Computed values

crystal	method	valence offset (film less substrate) [eV]	conduction offset (film less substrate) [eV]
Cmc21 Sr2Nb2O7(010) on Fm-3m Mg2Ge(110)	r2SCAN+rVV10 with HSE06 band edges	-3.79	-0.154